{"formula": "reaction Ru(C6H6)* → Ru(cyclo[CCHCHCHCHCH])* + H* on Ru(10-15)", "xc": "harmonic transition-state theory on r²SCAN+rVV10//rev-vdW-DF2", "remark": "the same calculation in rev-vdW-DF2 missed its lab check on barriers; the barrier may be too low, as DFT didn't follow the whole path", "log10(k1/s⁻¹), forward step, T = 200 °C": 5.6, "log10(k1/s⁻¹), forward step, T = 300 °C": 6.9, "log10(k1/s⁻¹), forward step, T = 400 °C": 7.8, "log10 kb (s⁻¹ per site, unit coverages) at 300 °C": 5.0}
{"formula": "aqueous reaction HF + H9FN6Si4 (SMILES F[Si]12N[SiH]3N[SiH](N[SiH](N3)N1)N2) → H10F2N6Si4 (SMILES N[SiH]1N[SiH]2N[SiH](N1)N[Si](F)(F)N2)", "case": "pure water as a continuum only, non-dissociated solutes at 1 mol/L", "xc": "LC-ωPBE-D3(BJ)/SMD//B3LYP-D4", "remark": "checked against only a few measurements; the continuum hydrates HF too weakly", "ΔG of reaction (25 °C) [kJ/mol]": -128.1}
{"formula": "an isolated pair of neutral Al and Kr atoms", "case": "lowest electronic state found", "xc": "scalar-relativistic r²SCAN", "highest occupied molecular orbital energy at a separation of 0.5 Å [eV]": -2.17, "highest occupied molecular orbital energy at a separation of 0.6 Å [eV]": -2.72, "highest occupied molecular orbital energy at a separation of 0.7 Å [eV]": -3.28, "highest occupied molecular orbital energy at a separation of 0.8 Å [eV]": -2.59, "highest occupied molecular orbital energy at a separation of 0.9 Å [eV]": -2.65, "highest occupied molecular orbital energy at a separation of 1 Å [eV]": -2.50}
{"formula": "SiH3F_ads → SiH3_ads + F_ads step on the Ru/Si-terminated surface of CsCl-type RuSi(110)", "xc": "RPBE//rev-vdW-DF2", "remark": "it probably has a faster way to split", "Ea from the adsorbed reactant [eV]": 1.13, "transition-state energy referenced to the vapour-phase reactant [eV]": 0.10}
{"formula": "gaseous ZnMeI", "case": "name: iodo(methyl)zinc", "xc": "CCSD(T)//ωB97X-D3(BJ)", "vertical IE [eV]": 9.47}
{"formula": "cluster of 5 Mo atoms on a single layer of 1T-HfS2", "case": "most stable structure that is 3D or stands on the surface", "xc": "r²SCAN+rVV10", "shortest intracluster Mo–Mo distance [angstrom]": 2.20, "d_min(S_surf) [angstrom]": 2.33, "net Bader charge of the cluster [e]": 1.83, "sum of the Hirshfeld spin moments of the cluster atoms [μB]": 0.0, "cluster/support interaction energy with the isolated cluster kept at its adsorbed geometry (positive for attraction) [eV]": 7.68}
{"formula": "Pca2₁ Hf0.5Zr0.5O2 with 6.25% La on cation sites, compensated by vacancies on 1.56% of O sites", "case": "biaxially strained (-3%) (001) film, single Hf15Zr15La2O63 SQS, coherent polarization reversal through the tetragonal structure", "xc": "r²SCAN+rVV10", "remark": "the tetragonal structure is distorted", "average anion displacement relative to the cations [angstrom]": 0.548, "Z* of an anion averaged over its travel [e]": -2.07}
{"formula": "pristine W(100)", "case": "one impact of a neutral 8 eV He atom, incident at 90° to the surface plane, undeflected path 0.93 and 1.44 Å from W atoms at the top and 1.5 Å below it, respectively, target temperature 0 K, depth increasing inward from the highest host atom", "xc": "r²SCAN molecular dynamics", "remark": "one trajectory, not a mean", "increase in potential energy at t = 19.6 fs [eV]": 2.13, "increase in potential energy at t = 23.6 fs [eV]": 2.87, "increase in potential energy at t = 32 fs [eV]": 1.05, "increase in potential energy at t = 39.1 fs [eV]": 0.43, "increase in potential energy at t = 42.5 fs [eV]": 0.29, "increase in potential energy at t = 49.4 fs [eV]": 0.20}